Simulation summary

r2SCAN gives MoIrNi (space group P21/m) (-0.5% biaxial strain in the (001) plane) a density of states within about 0.2 eV of the Fermi level of 0.728 states/eV per atom, an energy relative to the unstrained cell of 0.863 meV/atom and a mean in-plane stress, positive in tension of -2.137 GPa.